Computed values

a free-standing (001) film of 8 cation layers cut from monoclinic (P21/c) HfO2, with 2 H2O taken up on each face per 26 Å² cell by r2SCAN+rVV10 (remark: not checked against measurements; sensitive to the arrangement of H; the k-mesh can miss a band edge) => electron affinity measured from the bulk EC to the mean of the two surface vacuum levels 1.74 eV
unsupported (100) nanosheet comprising 4 cationic layers of orthorhombic Pca21-ZrO2, c as the polar axis, 2 O removed from each side per 26 Å² cell, 2 F added for every O removed by one-shot HSE06 on r2SCAN+rVV10 orbitals and geometries (remark: not checked against measurements; the k-mesh can miss a band edge) => electron affinity measured from the bulk EC to the mean of the two surface vacuum levels 4.53 eV
m-Hf0.5Zr0.5O2 (100) slab in vacuum (P21/c, 6 cation layers), strained +3% along both in-plane axes, Hf and Zr on alternating atomic planes, nothing adsorbed by r2SCAN+rVV10 (remark: not checked against measurements; the k-mesh can miss a band edge) => electron affinity measured from the bulk EC to the mean of the two surface vacuum levels 3.74 eV